Simulation summary

HfS2 (space group P63mc), neutral S interstitial, 24-atom cell by PBE+D3(BJ) => largest displacement of a host atom 1.080 angstrom
MoC (molybdenum carbide) (space group F4̄3m), (110) slab, 8.2 Å slab by PBE => electron work function 4.9 eV; vs experiment: MoC (phase not stated): work function = 3.8 eV
(001)-oriented GeSiO₄ surface (space group P4̄2₁m), 11.2 Å slab by PBEsol => mean distance to the closest neighbouring atom 1.797 angstrom, slab thickness d between the centres of the outermost atoms 9.947 angstrom, shortest nearest-neighbor distance 1.745 angstrom
WMoSO₃, sheet by PBEsol => mean distance to the closest neighbouring atom 2.077 angstrom, thickness excluding van der Waals radii 2.888 angstrom, unit-cell edge length a 2.888 angstrom, b lattice parameter 4.968 angstrom, average distance between O and its 3 nearest neighbours 2.042 angstrom, average distance between S and its 3 nearest neighbours 2.366 angstrom
SiGeS₂Se₂ (space group P2₁/m) by optB88-vdW => computed energy gap 0.0 eV
CuInP2Se6 (space group P-31c) by PBE+D3 => computed lowest direct band-gap energy E_dir 0.171 eV
MgMnS₂ (magnesium manganese sulfide) (space group Cm) by SevenNet-0 (machine-learned potential) (remark: not the ground state) => formation enthalpy -0.9 eV/atom
MgZn₃O₄ (magnesium zinc oxide) (space group R3m), (112̄0) slab, 8.1 Å slab by HSEsol => ionization potential (IP) 6.9 eV
TlYS₂ (thallium yttrium sulfide) (space group R3̄m), (112̄0) slab, 5.9 Å slab by PBEsol => ionization potential (IP) 4.2 eV
CdHg₅S₆ (cadmium mercury sulfide) (space group Pm) by SevenNet-0+D3(BJ) (machine-learned potential) => formation enthalpy -0.3 eV/atom
SnPtS₄ (tin platinum sulfide) (space group P2/m), sheet, 1-layer by LDA => electron affinity 5.1 eV
GaAlP₂ (gallium aluminum phosphide) (space group Pmn2₁) by PBEsol => highest Gamma-point phonon wavenumber of the calculated cell 441.2 cm-1